Calculated properties

Calculations on Mg7TaN2 (P-6m2) with r²SCAN yield a total magnetic moment per atom of 0.00 μB per atom.
With GGA-PBEsol, we obtain for NiTiS2 (P3m1) a total magnetic moment per atom of 0.00 μB per atom.
With r²SCAN+U+rVV10, we obtain for Mn3O(OH)5 (P1) a total magnetic moment per atom of 0.00 μB per atom.
Calculations on tetragonal Tl2Sn3Te10 (I422, tetragonal) with r²SCAN yield a total magnetic moment per atom of 0.00 μB per atom.
Calculations on NbVF6 (R-3) with r²SCAN+U+rVV10 yield a total magnetic moment per atom of 0.50 μB per atom.
With r²SCAN, we obtain for orthorhombic Th3SnGe (Cmmm, orthorhombic) a total magnetic moment per atom of 0.00 μB per atom.
Calculations on orthorhombic BaFeCu2As2 (Cmcm, orthorhombic) with r²SCAN yield a total magnetic moment per atom of 0.00 μB per atom.
With r²SCAN, we obtain for Cs2BeS2 (Ibam) a total magnetic moment per atom of 0.00 μB per atom.